Simulation summary

- CrCoNi2B4 (Pm), +1.5% biaxial strain in the (001) plane: DFT (PBE) volume 8.2 Å³/atom
- InMg (P4/mmm, no. 123), -1% (110) biaxial strain: DFT (PBE) density of states within about 0.2 eV of the Fermi level 0.409 states/eV per atom, mean Fermi velocity 12.67 10⁵ m/s, energy relative to the unstrained cell 1.186 meV/atom, mean in-plane stress, positive in tension -0.741 GPa
- Cr₂CuScS₄ (P4/mmm, no. 123), under 5 GPa: r2SCAN meta-GGA volume 15.7 Å³/atom
- vacancy-ordered double perovskite SnRb₂Br₆ (Fm3̄m, no. 225), +1.5% (110) biaxial strain: DFT-LDA calculated smallest direct gap 0.443 eV